Calculated properties

formula; case; theory; remark; ¹⁷O C_Q [MHz]
amorphous indium gallium zinc oxide with an atomic ratio of In:Ga:Zn = 2:1:2; "O atom (bonded to 3 Zn; 2.75 Å from the defect) at interstitial H (charge +1; as a hydroxyl; nearest metals In at 2.6 Å, In at 2.7 Å, Zn at 2.7 Å, Zn at 2.8 Å and Zn at 3.0 Å)"; LAK on r2SCAN geometries; "such values missed their lab check; a learned potential made the glass"; 2.67